{"formula": "borophosphosilicate glass with three B and two P to 14 Si (modelled as Si28B6P4O75)", "case": "reaction Si-O + NH3 → Si-NH2 + H-O of one molecule with one Si-O bond, at one 1.64 Å bond picked as typical, with the attacked Si bonded to 4 O, and the leaving O to 2 Si at an angle of 128° to the bond", "xc": "PBE0-D3(BJ) on r2SCAN+rVV10 geometries", "remark": "the glass is a bond-switching model", "calculated supercell bandgap at the Γ point prior to insertion of the molecule [eV]": 7.81, "calculated E_g (supercell, Γ, pre-reaction complex) [eV]": 7.59, "calculated electronic gap of the cell at k = 0 in the transition state (TS) [eV]": 7.40, "calculated product-state energy gap of the cell at the Gamma point [eV]": 7.01}
{"formula": "SiClOCH(CH₂N(CH₃)₂)(CH₃)* → dmap* + SiCl* on Ni-terminated δ-Ni₂Si(100) (b < a < c)", "case": "dmap: 1-dimethylamino-2-propoxide", "xc": "optB88-vdW//rev-vdW-DF2", "remark": "not checked against measurements", "ΔE_rxn (species adsorbed separately) [eV]": 0.50}
{"formula": "SnF₄(001)", "case": "reaction Sn* + 4 F* + H(Me2amd)(g) → Sn vacancy + SnF3(Me2amd)(g) + HF(g) (Me2amd = N,N'-dimethylacetamidinate) at a top Sn atom (originally bonded to 6 F), 1.65 nm² surface cell", "xc": "HSE06-D3(BJ)//r2SCAN+rVV10", "remark": "r2SCAN+rVV10 missed its lab check on which materials etch", "overall reaction energy per atom removed [eV]": 3.34}
{"formula": "amorphous InGaZnO₄ with a low mass density of 5.53 g cm⁻³", "case": "O atom (bonded to 1 In, 1 Ga and 2 Zn at 1.86 to 2.16 Å), quenched structure 4, no defects", "xc": "HSE06 on r2SCAN geometries", "remark": "such values missed their lab check; a learned potential made the glass", "oxygen-17 quadrupolar coupling C_Q [MHz]": 3.34}
{"formula": "the gas-phase protolysis SiH2I2 + HCOOH → SiH2IOCHO + HI", "xc": "PBE0-D3(BJ)//ωB97X-D3(BJ)", "molar reaction enthalpy Δ_rH at T = 298 K [kJ/mol]": 4.3}
{"formula": "gaseous THF", "case": "name: tetrahydrofuran", "xc": "r2SCAN-D4//ωB97X-D3(BJ)", "AIE [eV]": 8.92}
{"formula": "HfO₂ glass", "case": "reaction Hf-O + HCl → Hf-Cl + H-O of one molecule with one Hf-O bond, after reaction at a single typical 2.1 Å bond, target Hf originally 7-fold coordinated by O, leaving O 3-fold by Hf at 110° and 118° to the bond", "xc": "r2SCAN+rVV10", "remark": "a learned potential made the glass; other bonds change too; the molecule falls apart with no barrier; the attacked bond doesn't fully break", "distance between the attacked Hf and the leaving O [Å]": 2.30, "d(Hf–Cl) between the attacked atom and the Cl from the molecule [Å]": 2.75, "separation of the migrating hydrogen from the molecule-derived chlorine [Å]": 4.03, "distance between the leaving O and the transferred H [Å]": 0.98}
{"formula": "germanium-doped ZrO₂ in the polar Pca2_1 phase, Ge on 6.25% of cation sites", "case": "(111)-oriented film at -2% biaxial strain, single Zr₃₀Ge₂O₆₄ special quasirandom structure", "xc": "DFT-LDA", "remark": "not checked against measurements", "mean static dielectric constant at fixed strain": 26.0, "static dielectric constant normal to the film at fixed strain": 28.6, "⟨ε_∞⟩": 5.45, "clamped static relative permittivity along a (long axis)": 20.1, "low-frequency dielectric constant along [010], clamped cell": 26.3, "ε_c at fixed strain (static, polar axis)": 31.7}